Calculated properties

PET-MAD (a learned potential) gives a (20$\bar{2}$3) grain boundary in Ru with interstitial Cl at site 2 a segregation energy per defect of -0.658 eV, a boundary energy of 1.18 J/m² and an excess volume of 0.722 Å.
PET-MAD (a learned potential) gives a (10-11) grain boundary in Ru with its roomy atom taken out and its tight atom taken out, in a 2-fold cell a segregation energy per defect of 0.0214 eV, a boundary energy of 3.16 J/m² and an excess volume of 0.687 Å.